According to rev-vdW-DF2, Ru(cyclo[CCHCHCHCH])Cp adsorbed on Ru/Si-terminated CsCl-type RuSi(110) (remark: this method missed its lab check) has a ΔEf (vs. Ru(s), CH₄(g), H₂(g)) of 10.62 eV. At the HSE06 level, H_i near the amorphous SiO₂/amorphous InGaZnO₄ interface, model 2 (depth of 0.8 Å in amorphous InGaZnO₄ from interface 2, 1 O neighbor(s) in charge state +1, 1 Ga and 1 In neighbor(s) in charge state -1, EF = E_VBM of a-InGaZnO₄, referenced to molecular H₂) (remark: one site in one model; its depth differs with its charge; not checked against measurements) shows a formation energy of the defect with charge q = -1 of 3.62 eV. At the optB88-vdW//rev-vdW-DF2 level, cyclo-CH₂CH₂CH₂CH₂CH₂CH₂CH₂CH adsorbed on Rh(111) (remark: the same calculation in rev-vdW-DF2 missed its lab check) shows a formation energy referenced to gas-phase CH₄ and H₂ of 5.16 eV. At the RPBE//rev-vdW-DF2 level, CH3CNHCH3 adsorbed on Ru(10-15) (remark: the same calculation in rev-vdW-DF2 missed its lab check) shows an energy of formation from CH₄(g), NH₃(g) and H₂(g) of 2.83 eV. According to optB88-vdW//rev-vdW-DF2, Si-terminated Mo₃Si(110) with an adsorbed H atom (remark: the same calculation in rev-vdW-DF2 missed its lab check) has an energy of formation from H₂(g) of -0.02 eV. According to r²SCAN+rVV10//rev-vdW-DF2, cyclo[CH(SiCl)CHCHCHCH] adsorbed on Si-terminated hexagonal MoSi2(10-11) (remark: the same calculation in rev-vdW-DF2 missed its lab check) has a formation energy referenced to gas-phase HCl, SiH₄, CH₄ and H₂ of 3.88 eV. According to optB88-vdW//rev-vdW-DF2, SiH3 adsorbed on Mo(110) precovered with 6.2 Br per nm² (1.12 nm² cell) (remark: the same calculation in rev-vdW-DF2 missed its lab check on clean surfaces; an adsorbed state may be short-lived) has a formation energy referenced to gas-phase SiH₄ and H₂ of -1.28 eV and a ΔΔE_ads vs. clean surface (positive = weaker binding) of 0.67 eV. At the rev-vdW-DF2 level, Al(Me-amd)(CH₃) on the Al/Rh-terminated RhAl(110) surface (Me-amd: N,N'-dimethylacetamidinate) (remark: this method missed its lab check) shows a ΔEf [Al(s), CH₄(g), NH₃(g), H₂(g) reference] of 2.08 eV. According to DD-PBE0, nitrogen substituting for oxygen in amorphous gallium zinc oxide with Ga:Zn = 1:5 (O site originally coordinated by Ga (1.80 Å) and two Zn (1.89, 1.98 Å), EF at the CBM, referenced to ½N₂ and ½O₂) (remark: a learned potential made the glass; not checked against measurements, and a related check on crystals missed; one site in one model) has a formation energy at charge +1 of 6.46 eV and a formation energy at charge -1 of 3.88 eV. At the HSE06 level, fluorine substituting for oxygen in amorphous indium zinc oxide with In:Zn = 1:2 (averaged across sites, EF at the CBM, relative to half the F₂ and half the O₂ energies) (remark: a learned potential made the glass; not checked against measurements; some sites trap no further electrons) shows a formation energy at charge +1 of -1.26 eV. According to optB88-vdW//rev-vdW-DF2, SiH2F adsorbed on Si-terminated TaSi2(10-12) (remark: the same calculation in rev-vdW-DF2 missed its lab check) has an energy of formation from HF(g), SiH₄(g) and H₂(g) of -1.98 eV. According to HSE06, nitrogen incorporated in place of oxygen in the amorphous Ga₂O₃ network (at an O site with original Ga–O bond lengths of 1.81, 1.89 and 1.90 Å, EF at the CBM, referenced to ½N₂ and ½O₂) (remark: a learned potential made the glass; not checked against measurements, and a related check on crystals missed; a single hole may be bound too weakly; one site in one model) has a formation energy at charge 0 of 4.71 eV.